DFT results

KLaZr<sub>2</sub>O<sub>6</sub> (C2/m); SevenNet-l3i5+D3(BJ) (machine-learned potential); formation energy per atom: -3.09 eV per atom